According to PBE, ordered ScIn₀.₅Ga₀.₅O₃ [R3, rhombohedral] ((101̄0) biaxial strain, ε = -1.5%) has a lattice constant c of 14.11 Å, a density of 5.319 g/cm³, a mean distance to the nearest neighbour of 2.024 Å, a shortest distance from Ga to its first shell of neighbours of 1.960 Å, a longest distance from Ga to its first shell of neighbours of 2.133 Å and a strain normal to the (10-10) plane of 1.381 %.
According to PBE, LaFe₂Al₁₀ [Cmcm, orthorhombic] has a lattice constant a of 9.015 Å, a lattice constant b of 10.22 Å and a lattice constant c of 9.075 Å.
At the SevenNet-l3i5 (machine-learned potential) level, Si₃C₅ [P4̄3m, cubic] ((001) biaxial strain, ε = -2.25%) (remark: without LO-TO splitting) shows a top optical phonon of 867 cm⁻¹.
At the PBE level, Os2Ge3 [P-4c2] shows a calculated band gap of 0.8 eV.
According to PBEsol, HfSiC2 [P63mc] has an energy of formation of -0.1 eV per atom.
According to GW (G0W0@PBE), zinc-blende aluminum phosphide [F4̄3m, cubic] (uniaxially strained by +1.5% along [001]) has a calculated band gap of 2.2 eV. As measured, unstrained AlP (F-43m) has a band gap of 2.45 eV (300 K, indirect).
At the PBE+D3(BJ) level, ordered In₀.₇₅Ga₀.₂₅Se₀.₆₂₅S₀.₃₇₅ [Pm, monoclinic] shows a mean electron mass of 0.11 electron masses.
According to PBEsol, Ga₂AlAs₃ [Imm2, orthorhombic] has a lattice constant a of 4.023 Å, a lattice constant b of 12.07 Å, a lattice constant c of 5.686 Å, a density of 4.706 g/cm³ and a mean distance to the nearest neighbour of 2.460 Å.
At the WC level, a sheet of BAs shows a calculated band gap of 0.8 eV.
At the MACE-MPA-0 (machine-learned potential) level, Sc₃BSn [Pm3̄m, cubic] shows a shear modulus (Hill average) of 61.45 GPa, a Young's modulus (Hill average) of 143.1 GPa, an elastic constant C11 of 161.6 GPa, an elastic constant C12 of 25.67 GPa, an elastic constant C44 of 57.45 GPa and a Poisson's ratio (Hill average) of 0.164.
At the revPBE level, ordered Sc₀.₅Ga₀.₅N [P4̄m2, tetragonal] (constrained to the InGaN₂ lattice) shows a calculated smallest direct gap of 2.322 eV.
According to r2SCAN, TaW [P2/m, monoclinic] has a calculated band gap of 0.0 eV.
According to GFN1-xTB (tight binding), Ge4C [I-4m2] has a volume of 19 Å³ per atom.
At the PET-OMat-S (machine-learned potential) level, Zr₃Ta₃Ga₄ [Amm2, orthorhombic] shows an energy of formation of -0.4 eV per atom.
At the LAK level, Sn₅Si₂C₃ [Cm, monoclinic] (remark: doubtful: it includes the strain energy of another functional's geometry) shows an energy of formation of 0.9 eV per atom.
At the GW (G0W0@LDA) level, cubic perovskite strontium hafnate shows a calculated band gap of 5.8 eV. Experiment gives it a band gap of 6.1 eV (cubic perovskite).
According to rSCAN, CaZnFe4O8 [R3m] has a net moment of 0.7 μB per atom.
At the PBE level, Co₂FeAl [P4/mmm, tetragonal] shows a lattice constant a of 2.869 Å, a lattice constant c of 5.692 Å, a density of 7.115 g/cm³ and a mean distance to the nearest neighbour of 2.465 Å.
At the HSE06 level, LuInN₂ [P3m1, trigonal] shows a calculated smallest direct gap of 2.136 eV.
At the LDA level, LiMg₂Pt [Fm3̄m, cubic] ((111) biaxial strain, ε = -1%) shows a volume of 15 Å³ per atom.
At the rev-vdW-DF2 level, rock-salt zirconium carbide [Fm3̄m, cubic] shows an energy of formation of -1.0 eV per atom. When it is measured, the formation enthalpy is -0.9566 eV/atom (cubic, NaCl-type).
According to LDA, Sn₂AsBr [Amm2, orthorhombic] has an energy of formation of -0.3 eV per atom.
At the r2SCAN level, Na₆MnV₂F₁₈ [P1, triclinic] shows a largest spin moment on one atom of 2.840 μB.
According to PBE+U, BaLaMn₂O₆ [P4/mmm, tetragonal] has a volume of 12 Å³ per atom.
According to PBE, ordered Hf₀.₂₅Ti₀.₇₅O₂ [Immm, orthorhombic] has a lattice constant a of 6.629 Å, a lattice constant b of 6.669 Å, a lattice constant c of 12.14 Å, a density of 5.568 g/cm³ and a mean distance to the nearest neighbour of 1.971 Å.
According to PBEsol, In₆AlP₃Sb₄ [R3m, rhombohedral] (remark: doubtful) has an elastic constant C44 of 21.08 GPa, a Poisson's ratio (Hill average) of 0.320, a Vickers hardness (empirical estimate) of 3.190 GPa, a longitudinal speed of sound in a polycrystal of 3.931 km/s, a transverse speed of sound in a polycrystal of 2.022 km/s and an elastic Debye temperature of 217.6 K.
At the LDA level, cubic CsO₄Cl [F4̄3m, cubic] (uniaxially strained by -1% along [110]) (remark: doubtful) shows a hole mass (harmonic mean over directions) of 2.617 m_e.
According to PBEsol, Ti₃Zn [Pmm2, orthorhombic] has a longest distance from Zn to its first shell of neighbours of 2.869 Å.
At the PET-OMAD-S (machine-learned potential) level, ordered Hf₀.₂₅Ti₀.₇₅Si₀.₇₅Ge₀.₂₅ [Pm, monoclinic] (uniaxially strained by +2% along [001]) shows a volume of 15 Å³ per atom.
According to HSE06@PBE, KNbSe₂ [P6₃/mmc, hexagonal] ((0001) biaxial strain, ε = -3%) has a calculated smallest direct gap of 1.728 eV.
According to r2SCAN, LuAlNb₂O₈ [Cm, monoclinic] has a lattice constant a of 12.74 Å, a lattice constant b of 3.865 Å, a lattice constant c of 6.798 Å, a density of 5.341 g/cm³, a mean distance to the nearest neighbour of 1.912 Å and a β of the conventional cell of 106.7 °.
At the PBE level, Cs₂KInI₆ [Fm3̄m, cubic] ((001) biaxial strain, ε = -1.2%) (remark: doubtful) shows a hole mass (harmonic mean over directions) of 1.137 m_e.